Computed values

[PET-OMat-S (machine-learned potential)] tetragonal BaTi2Ir2 (space group I4/mmm): enthalpy of formation = -0.54 eV atom⁻¹
[r2SCAN+SOC] orthorhombic ZrTa2C (space group Cmmm): enthalpy of formation = -0.51 eV atom⁻¹
[GGA-PBEsol] orthorhombic WV3N4 (space group Pmm2): enthalpy of formation = -1.18 eV atom⁻¹
[optB88-vdW] MgSc3O (space group Pm-3m): enthalpy of formation = -1.40 eV atom⁻¹
[GGA-PBEsol] tetragonal Nb3Si2 (space group P4/mbm): enthalpy of formation = -0.71 eV atom⁻¹
[DFT-LDA] orthorhombic LaPd4Zn (space group Cmmm): enthalpy of formation = -0.70 eV atom⁻¹
[PET-MAD-S 1.6+D3(BJ) (machine-learned potential)] Al2Ga2TeSSe4 (space group Pm): enthalpy of formation = -0.78 eV atom⁻¹
[PET-MAD-S 1.6 (machine-learned potential)] cubic LiMgPtAs (space group F-43m): enthalpy of formation = -0.64 eV atom⁻¹
[GGA-PBEsol] hexagonal RbLiS (space group P-6m2): enthalpy of formation = -1.16 eV atom⁻¹
[rev-vdW-DF2] trigonal Ge2SSe2Te (space group P3m1): enthalpy of formation = -0.14 eV atom⁻¹
[rMS-RPBEl] trigonal Ga3SbTe2 (space group P-3m1): enthalpy of formation = -0.11 eV atom⁻¹
[N12] monoclinic Ra3SrCa2Se3Te3 (space group Cm) (remark: doubtful: it includes the strain energy of another functional's geometry): enthalpy of formation = -1.59 eV atom⁻¹
[SG4] monoclinic InGa3P2Sb2 (space group C2): enthalpy of formation = -0.15 eV atom⁻¹
[GGA-PBEsol] tetragonal EuCuCoP2 (space group I-4m2): enthalpy of formation = -0.84 eV atom⁻¹
[HSE] MoSnO4 (space group P213): enthalpy of formation = -1.74 eV atom⁻¹
[HSE] ZrTaNb (space group I4mm): enthalpy of formation = 0.09 eV atom⁻¹
[rev-vdW-DF2] orthorhombic V2GeSn (space group Pmm2): enthalpy of formation = 0.15 eV atom⁻¹
[HSE] Au2Sn3In (space group P-6m2) (remark: doubtful: it relaxed to a cell whose proportions differ from the given one's by over 8%): enthalpy of formation = 0.04 eV atom⁻¹
[r²SCAN] orthorhombic La2RhNi2 (space group Immm): enthalpy of formation = -0.44 eV atom⁻¹
[vdW-DF] orthorhombic CsCuF5 (space group Immm): enthalpy of formation = -1.99 eV atom⁻¹
[MS-B86bl] orthorhombic Gd2MnNi2 (space group Immm) (remark: doubtful: it includes the strain energy of another functional's geometry): enthalpy of formation = -0.26 eV atom⁻¹
[DFT-LDA] ZrNbCSn (space group P-3m1): enthalpy of formation = -0.70 eV atom⁻¹
[GGA-PBEsol] tetragonal Sc4In2O (space group I4/mmm): enthalpy of formation = -1.18 eV atom⁻¹
[GGA-PBEsol] cubic PdTl2F6 (space group Fm-3m): enthalpy of formation = -1.60 eV atom⁻¹
[GGA-PBEsol] monoclinic InGaAl2N3As (space group Pm): enthalpy of formation = -0.38 eV atom⁻¹
[r²SCAN] Ti4GeSiC2 (space group P-6m2): enthalpy of formation = -0.91 eV atom⁻¹
[WC] cubic CdZrCu4 (space group F-43m): enthalpy of formation = -0.18 eV atom⁻¹
[r²SCAN] BeMgGe2As4 (space group I-42m): enthalpy of formation = -0.25 eV atom⁻¹
[GGA-PBEsol] cubic ZrPdNiSn (space group F-43m): enthalpy of formation = -0.63 eV atom⁻¹
[rSCAN] rhombohedral MgB2SiO6 (space group R-3) (remark: doubtful: it includes the strain energy of another functional's geometry): enthalpy of formation = -2.84 eV atom⁻¹
[rSCAN] rhombohedral Ti2WB6 (space group R-3m): enthalpy of formation = -0.84 eV atom⁻¹
[HSE] tetragonal InB4PSb4 (space group I-4): enthalpy of formation = 0.29 eV atom⁻¹